{"compound": "AgMg2AlTe4", "space_group": "I-42m", "method": "r2SCAN with spin-orbit coupling", "overall single-axis fraction of the VBM spin texture (r2SCAN) [%]": 50, "CBM spin splitting (r2SCAN) [meV]": 0.000, "linear spin-splitting coefficient at the conduction band minimum (r2SCAN) [eV Å]": 0.02, "Rashba contribution to the spin texture at the conduction band edge (r2SCAN) [%]": 0.00, "valley splitting at the valence band maximum (r2SCAN) [meV]": 0.000}
{"compound": "CdAl2SiSb4", "space_group": "I-42m", "method": "r2SCAN with spin-orbit coupling", "overall single-axis fraction of the VBM spin texture (r2SCAN) [%]": 50, "CBM spin splitting (r2SCAN) [meV]": 0.000, "linear spin-splitting coefficient at the conduction band minimum (r2SCAN) [eV Å]": 0.11, "Rashba contribution to the spin texture at the conduction band edge (r2SCAN) [%]": 0.00, "uniaxial spin fraction at the CB edge (r2SCAN) [%]": 50, "r2SCAN overall share of conduction-band-edge spins along a single axis [%]": 50}